{"formula": "monoclinic HfO2", "sg": "P21/c", "case": "interstitial C, charge +3, spin 1/2, about C1 symmetry, nucleus: O with 1 C at 1.35 Å and 3 Hf at 2.23 to 2.41 Å, 1.35 Å from the atom with the most spin", "xc": "r²SCAN on HSE06 geometries", "remark": "this charge is never the stable one; in a test radical the isotropic part was over 25% off the all-electron value", "¹⁷O A_iso [MHz]": -31.1, "anisotropic ¹⁷O hyperfine coupling constant b (A∥ = a + 2b) [MHz]": -16.4}
{"formula": "Ru(0001) with one hcp-bound O atom per four top-layer Ru atoms (2×2 periodicity)", "case": "N atom (bonded to 2 C, and to Ru of the surface) of intact adsorbed imidazole, at a coverage of 0.99/nm²", "xc": "PBEsol ΔSCF on r²SCAN+rVV10 geometries", "remark": "its lab check passed, but had no case like this", "N 1s core-level binding energy relative to EF (calibrated against one experimental peak) [eV]": 399.56}
{"formula": "(3-aminopropyl)triethoxysilane adsorbed on amorphous Si3N4 with 4.3 NH2 and 4.3 NH per nm²", "case": "not dissociated, surface concentration 0.43E14 cm-2", "xc": "r²SCAN+rVV10", "remark": "one small patch, and a learned potential made the glass; the surface is metastable, as it has a lower form; a bond of the surface opens", "E_def(surface) [eV]": 2.09, "deformation energy of the adsorbate [eV]": 0.39, "adsorbate-surface interaction energy E_int at the adsorbed geometry [eV]": -3.75, "non-local van der Waals contribution to the adsorption energy [eV]": -0.64}
{"formula": "amorphous SiO2 with 4.1 OH per 100 Å² of surface", "case": "reaction O-H* + Hf(NMe2)4 → O-Hf(NMe2)3* + HNMe2 (Hf(NMe2)4 = tetrakis(dimethylamido)hafnium) at a full inhibitor layer of butyltrihydroxysilane (bound by Si(nBu)(OH)3 + H* → SiC4H11O2* + H2O; 2.8 per nm²), less one molecule per cell,, surface cell area 1.45 nm², p = 10 Pa", "xc": "transition-state theory on HSE06-D3(BJ)//r²SCAN+rVV10", "remark": "not checked against measurements; from a constrained structure, not a true saddle; one patch of a glass that a learned potential made; the slab has a lower form; with estimated vibrations", "base-10 logarithm of the reverse rate coefficient in s⁻¹ at 250 °C": 2.9, "log10 of the reaction probability at 250 °C": 0.0}
{"formula": "CH3NH* → CH3* + NH* on Al/Co-terminated CoAl(110)", "xc": "r²SCAN+rVV10//rev-vdW-DF2", "remark": "the same calculation in rev-vdW-DF2 missed its lab check; the slab's lower magnetic state isn't used", "activation barrier relative to the adsorbed reactant [eV]": 1.34}
{"formula": "surface reaction Al(C2H5)(CH3O)_ads → Al(C2H5)_ads + CH3O_ads on Al3Ta(110), Al termination", "xc": "harmonic transition-state theory on r²SCAN+rVV10//rev-vdW-DF2", "remark": "the same calculation in rev-vdW-DF2 missed its lab check on barriers; the saddle has no imaginary mode on a rigid slab", "base-10 logarithm of the forward reaction rate constant in s⁻¹ at 200 °C": 5.9, "base-10 logarithm of the forward reaction rate constant in s⁻¹ at 300 °C": 7.0, "base-10 logarithm of the forward reaction rate constant in s⁻¹ at 400 °C": 7.8, "log10(k_rev/s⁻¹) at 300 °C, per site at unit coverages": 12.8}
{"formula": "H-terminated Si(001)-(2×1) with one subsurface C atom directly below the reaction site", "case": "reaction H* + H* → H2(g) (recombinative desorption) at neighbouring atoms of two dimers in one row (Si-H and Si-H), slab model with a 2.36 nm² lateral cell", "xc": "ωB97M-V//r²SCAN+rVV10", "remark": "not checked against measurements", "reaction energy with products at infinite separation [eV]": 2.79, "ΔE(ads. products), pre-desorption reaction energy [eV]": 2.72, "desorption energy of the volatile product [eV]": 0.07}
{"formula": "the gas-phase dissociative electron attachment e⁻ + Cu(NEt2) → Cu + NEt2⁻", "xc": "B2GP-PLYP-D3(BJ)//ωB97X-D3(BJ)", "remark": "not checked against measurements", "thermodynamic threshold (T = 0 K) [eV]": 1.36}